Ti₅ZrGe₃ (No. 38) / AM05 (remark: doubtful: it includes the strain energy of another functional's geometry) / ΔE_mix vs. P6̄2m Zr₂Ge and P6̄2m Ti₂Ge: 64.27 meV atom⁻¹
TiZrGe (No. 189) / r2SCAN+rVV10 (remark: doubtful: it includes the strain energy of another functional's geometry) / ΔE_mix vs. P6̄2m Zr₂Ge and P6̄2m Ti₂Ge: 161.1 meV atom⁻¹